First-principles data

r2SCAN on HSE06 geometries run on c-boron nitride, complex formed by a carbon atom occupying a boron lattice site and a silicon atom occupying a boron lattice site, charge +1, spin 1/2, about Cs symmetry, nucleus: B with 4 N at 1.55 to 1.61 Å, 2.58 Å from the atom with the most spin, mean of 2 alike (remark: this charge is never the stable one; in a test radical the isotropic part was over 25% off the all-electron value) finished: isotropic component of the boron-11 hyperfine interaction = 5.49 MHz, dipolar hyperfine coupling T of ¹¹B (A∥ = a_iso + 2T) = 1.26 MHz